Sc3K3TeSe5 [#8]; DFT-PBEsol (remark: doubtful); CBM effective mass: 0.64 m_e